Computed values

r2SCAN predicts that silicon incorporated on the antimony sublattice ($\mathrm{Si_{Sb}}$) in Hf$_2$CSb (space group R-3m, #166) (1 out of 7) has a substitution energy of 0.36 eV. r2SCAN gives Mn substituting for Ti in TiF3 (space group Pm-3m) (1 in 8) a substitution energy of 1.64 eV. PBEsol gives Be substituting for Si in alpha-cristobalite SiO2 (space group P41212) (1 in 8) a substitution energy of 6.33 eV. PBEsol gives lead incorporated on the zinc sublattice ($\mathrm{Pb_{Zn}}$) in stannite-type Cu$_2$ZnSnS$_4$ (1 out of 4) a substitution energy of 1.74 eV. HSE06 gives mercury incorporated on the indium sublattice ($\mathrm{Hg_{In}}$) in YScInAl (space group P4mm, #99) (1 out of 8) a substitution energy of -0.13 eV. PET-MAD-S 1.6 (machine-learned potential) gives gallium incorporated on the aluminum sublattice ($\mathrm{Ga_{Al}}$) in L21 ScPd$_2$Al (1 out of 8) a substitution energy of 0.32 eV. r2SCAN gives Sc substituting for Hf in HfTiCu3 (space group P4/nmm) (1 in 8) a substitution energy of -0.40 eV. MACE-MPA-0 (machine-learned potential) gives selenium incorporated on the sulfur sublattice ($\mathrm{Se_{S}}$) (4-fold site) in V$_4$AlS$_8$ (space group F-43m, #216) (1 out of 16) a substitution energy of 0.35 eV. r2SCAN gives nickel incorporated on the aluminum sublattice ($\mathrm{Ni_{Al}}$) in Nb$_3$Al$_2$C (space group P4$_1$32, #213) (1 out of 8) a substitution energy of 0.13 eV. r2SCAN predicts that aluminum incorporated on the gallium sublattice ($\mathrm{Al_{Ga}}$) in ZrNbGa (space group I4/mmm, #139) (1 out of 10) has a substitution energy of 0.52 eV. PBEsol gives indium incorporated on the zinc sublattice ($\mathrm{In_{Zn}}$) (site 1 of 2) in black ZnP$_2$ (1 out of 8) a substitution energy of 1.14 eV. HSE06 predicts that boron incorporated on the germanium sublattice ($\mathrm{B_{Ge}}$) in thortveitite-type In$_2$Ge$_2$O$_7$ (1 out of 6) has a substitution energy of 1.10 eV. HSE06 predicts that zinc incorporated on the sodium sublattice ($\mathrm{Zn_{Na}}$) (site 1 of 2) in weberite-type Na$_2$Te$_2$O$_7$ (1 out of 8) (remark: doubtful: it includes the strain energy of another functional's geometry) has a substitution energy of 1.68 eV. PBEsol predicts that molybdenum incorporated on the chromium sublattice ($\mathrm{Mo_{Cr}}$) in CrAuSe$_4$ (space group P2/m, #10) (1 out of 4) has a substitution energy of 0.76 eV. HSE06+D3(BJ) gives bismuth incorporated on the tellurium sublattice ($\mathrm{Bi_{Te}}$) in InGa$_3$TeSe$_3$ (space group P3m1, #156) (1 out of 4) (remark: doubtful: it includes the strain energy of another functional's geometry) a substitution energy of 1.61 eV. PET-OMat-S (machine-learned potential) predicts that gold incorporated on the silicon sublattice ($\mathrm{Au_{Si}}$) in wurtzite-derived ZnSiN$_2$ (1 out of 8) has a substitution energy of 9.25 eV. SevenNet-l3i5+D3(BJ) (machine-learned potential) gives Li substituting for Sb (site 2 of 3) in SbTe (space group P-3m1) (1 in 24) a substitution energy of -1.24 eV. r²SCAN+SOC gives tin incorporated on the indium sublattice ($\mathrm{Sn_{In}}$) in MgZr$_2$In (space group P4/mmm, #123) (1 out of 8) (remark: doubtful: it includes the strain energy of another functional's geometry) a substitution energy of -0.39 eV. PET-OMat-S (machine-learned potential) gives gallium incorporated on the zinc sublattice ($\mathrm{Ga_{Zn}}$) in LaPdZnGe$_2$ (space group I-4m2, #119) (1 out of 5) a substitution energy of 0.19 eV. PBEsol predicts that tellurium incorporated on the sulfur sublattice ($\mathrm{Te_{S}}$) (site 2 of 2) in ordered CdS$_{0.5}$Se$_{0.5}$ (space group Pmm2, #25) (1 out of 6) has a substitution energy of 0.63 eV. PBEsol predicts that Cd substituting for Tl in TlPO4 (space group Cmcm) (1 in 6) has a substitution energy of 0.18 eV. r2SCAN gives yttrium incorporated on the barium sublattice ($\mathrm{Y_{Ba}}$) (9-fold site) in Ba$_3$Hf$_2$O$_7$ (space group I4/mmm, #139) (1 out of 6) (remark: doubtful) a substitution energy of 1.12 eV. HSE06 gives Sn substituting for Ga (site 1 of 3) in Ga3Al3AsSb5 (space group Pm) (1 in 6) (remark: doubtful: it includes the strain energy of another functional's geometry) a substitution energy of 1.28 eV. AM05 gives cesium incorporated on the rubidium sublattice ($\mathrm{Cs_{Rb}}$) in Rb$_2$PdSe$_2$ (space group Immm, #71) (1 out of 16) (remark: doubtful: it includes the strain energy of another functional's geometry) a substitution energy of -0.08 eV. r2SCAN predicts that silver incorporated on the rhodium sublattice ($\mathrm{Ag_{Rh}}$) (site 1 of 3) in La$_2$Rh$_4$Ge$_3$Si (space group P-4m2, #115) (1 out of 16) has a substitution energy of 1.72 eV. r2SCAN predicts that platinum incorporated on the cobalt sublattice ($\mathrm{Pt_{Co}}$) (next to 7 Si and 1 V) in VCo$_2$Si$_3$ (space group R3m, #160) (1 out of 8) has a substitution energy of -0.74 eV. HSE06 gives nitrogen incorporated on the selenium sublattice ($\mathrm{N_{Se}}$) (site 1 of 6) in MgCd$_2$Se$_3$ (space group P1, #1) (1 out of 12) (remark: doubtful: it includes the strain energy of another functional's geometry) a substitution energy of 4.44 eV. r²SCAN+SOC gives tin incorporated on the silicon sublattice ($\mathrm{Sn_{Si}}$) in Cu$_2$CdSiSe$_4$ (space group Pmn2$_1$, #31) (1 out of 4) (remark: doubtful: it includes the strain energy of another functional's geometry) a substitution energy of 0.37 eV. r²SCAN+SOC gives yttrium incorporated on the lutetium sublattice ($\mathrm{Y_{Lu}}$) in LuCuSi (space group P6$_3$/mmc, #194) (1 out of 8) (remark: doubtful: it includes the strain energy of another functional's geometry) a substitution energy of -0.12 eV. PET-OMat-S (machine-learned potential) gives Cu substituting for In in corundum-type In2O3 (space group R-3c) (1 in 12) a substitution energy of 3.71 eV. rVV10 predicts that As substituting for C in Y2CBr2 (space group R-3m) (1 in 7) has a substitution energy of -1.43 eV. PBEsol predicts that carbon incorporated on the nitrogen sublattice ($\mathrm{C_{N}}$) in In$_4$NAs$_3$ (space group P-4m2, #115) (1 out of 4) has a substitution energy of 2.12 eV.